[ωB97X-D3(BJ)] gaseous HNO, name: nitroxyl: charge on the N atom from Hirshfeld population analysis (HPA) = -0.01 e, charge on the O atom from Hirshfeld population analysis (HPA) = -0.10 e, charge on the H atom from Hirshfeld population analysis (HPA) = 0.12 e
[ωB97X-D3(BJ)] gaseous NH⁺, doublet, cation of: imidogen (remark: a ground state's spin is unsure): charge on the N atom from Hirshfeld population analysis (HPA) = 0.69 e, charge on the H atom from Hirshfeld population analysis (HPA) = 0.31 e, Hirshfeld spin population ρ_spin(N) = 0.97, Hirshfeld spin population ρ_spin(H) = 0.03
[ωB97X-D3(BJ)] gaseous dmae⁺, singlet, rearranged, cation of: 2-dimethylaminoethoxyl radical: charge on the N atom from Hirshfeld population analysis (HPA) = 0.04 e, charge on the O atom from Hirshfeld population analysis (HPA) = -0.23 e
[ωB97X-D3(BJ)] gaseous NI⁻, quartet, in loosely held pieces, anion of: nitrogen monoiodide: charge on the N atom from Hirshfeld population analysis (HPA) = -0.16 e, charge on the I atom from Hirshfeld population analysis (HPA) = -0.84 e, Hirshfeld spin population ρ_spin(N) = 2.84, Hirshfeld spin population ρ_spin(I) = 0.16
[ωB97X-D3(BJ)] gaseous NH2⁻, singlet, anion of: amino radical: charge on the N atom from Hirshfeld population analysis (HPA) = -0.90 e, Hirshfeld charge q(H) per atom = -0.05 e
[ωB97X-D3(BJ)] gaseous NFCl, name: chlorofluoronitrogen: charge on the N atom from Hirshfeld population analysis (HPA) = -0.01 e, charge on the F atom from Hirshfeld population analysis (HPA) = -0.04 e, charge on the Cl atom from Hirshfeld population analysis (HPA) = 0.05 e, Hirshfeld spin population ρ_spin(N) = 0.73, Hirshfeld spin population ρ_spin(F) = 0.12, Hirshfeld spin population ρ_spin(Cl) = 0.15
[ωB97X-D3(BJ)] gaseous NF, name: nitrogen monofluoride: charge on the N atom from Hirshfeld population analysis (HPA) = 0.00 e, charge on the F atom from Hirshfeld population analysis (HPA) = 0.00 e, Hirshfeld spin population ρ_spin(N) = 1.71, Hirshfeld spin population ρ_spin(F) = 0.29
[ωB97X-D3(BJ)] gaseous N(OH), name: hydroxonitrogen: charge on the N atom from Hirshfeld population analysis (HPA) = -0.09 e, total Hirshfeld charge on the hydroxido ligand = 0.09 e, Hirshfeld spin population ρ_spin(N) = 1.63, spin population (Hirshfeld) of the hydroxido ligand = 0.37
[ωB97X-D3(BJ)] gaseous NH2F, name: fluoroamine: charge on the N atom from Hirshfeld population analysis (HPA) = -0.15 e, Hirshfeld charge q(H) per atom = 0.13 e, charge on the F atom from Hirshfeld population analysis (HPA) = -0.12 e
[ωB97X-D3(BJ)] gaseous NSi2H6⁺, singlet, rearranged, cation of: disilylaminyl radical: charge on the N atom from Hirshfeld population analysis (HPA) = -0.31 e
[ωB97X-D3(BJ)] gaseous H2NO, name: aminoxyl radical: charge on the N atom from Hirshfeld population analysis (HPA) = -0.07 e, charge on the O atom from Hirshfeld population analysis (HPA) = -0.23 e, Hirshfeld charge q(H) per atom = 0.15 e, Hirshfeld spin population ρ_spin(N) = 0.38, Hirshfeld spin population ρ_spin(O) = 0.58, Hirshfeld spin density on each hydrogen atom = 0.02